{"formula": "Pt₇Cu", "sg": "Fm3̄m", "case": "+2% uniaxial strain along [111], other dimensions held", "xc": "HSE06 hybrid DFT", "calculated band gap [eV]": 0.00}
{"formula": "BaNi₂Si", "sg": "Pmmn", "xc": "TM", "density of states within about 0.2 eV of the Fermi level [states/eV per atom]": 0.485}
{"formula": "AlBN₂", "sg": "P6̄m2", "xc": "HSE12s", "calculated band gap [eV]": 3.86}
{"formula": "Y₃Mn₂In₃", "sg": "P6̄2m", "xc": "HISS", "calculated band gap [eV]": 0.00}
{"formula": "Sr5PbSe6", "sg": "P-31m", "xc": "WC", "remark": "doubtful: it includes the strain energy of another functional's geometry", "formation energy [eV/atom]": -1.75}
{"formula": "CaLaIn₄", "sg": "F4̄3m", "xc": "DFT-LDA", "formation energy [eV/atom]": -0.48}
{"formula": "Ta₂Mo₅Co", "sg": "Pmmm", "xc": "PBEsol+DMFT", "largest lasting moment of a d shell in the paramagnet [μB]": 0.921, "largest instantaneous moment of a d shell [μB]": 1.778, "mass enhancement of the quasiparticles": 1.960}
{"formula": "CuIr₇", "sg": "Fm3̄m", "xc": "GGA-PBEsol", "density of states within about 0.4 eV of the Fermi level [states/eV per atom]": 1.227, "shear modulus (Hill average) [GPa]": 184.1, "Young's modulus (Hill average) [GPa]": 471.0, "elastic constant C11 [GPa]": 531.7, "elastic constant C12 [GPa]": 267.4, "elastic constant C44 [GPa]": 227.9}